| formula | theory | remark | per-path rate constant for hopping in the lowest-barrier direction at 25 °C [s⁻¹] | per-path rate constant for hopping in the lowest-barrier direction at 100 °C [s⁻¹] | per-path rate constant for hopping in the lowest-barrier direction at 250 °C [s⁻¹] | per-path rate constant for hopping in the lowest-barrier direction at 400 °C [s⁻¹] |
|---|---|---|---|---|---|---|
| a single Sn adatom on diamond(111), with one H on each top C atom | transition-state theory on r2SCAN+rVV10 | this method missed its lab check on barriers; the search for paths was incomplete; the prefactor is assumed, and may be tenfold off; only a scale, as the barrier is under 3 kT | 1.9e+12 | 3.1e+12 | 5.6e+12 | 8.4e+12 |
| isolated In adatom on W(110) | transition-state theory on PBEsol with r2SCAN+rVV10's prefactor | the same calculation in r2SCAN+rVV10 missed its lab check on barriers | 5.5e+07 | 4.7e+08 | 5.3e+09 | 2e+10 |